compound	space group	method	theoretical least direct gap [eV]	theoretical band gap with spin-orbit coupling [eV]	theoretical least direct gap with spin-orbit coupling [eV]
K<sub>3</sub>Sb<sub>3</sub>Sn	Cm, monoclinic	HSE06	0.19	0.12	0.14